[HSE06] alpha-GaN, point defect Ga_N, charge 0, spin 1, about C3v symmetry, nucleus: Ga with 4 Ga at 2.22 to 2.31 Å, part of the defect and with the most spin (remark: the isotropic part lacks core polarization): ⁶⁹Ga isotropic hyperfine coupling = -97.0 MHz, dipolar hyperfine coupling T(⁶⁹Ga) (A∥ = A_iso + 2T) = -69.3 MHz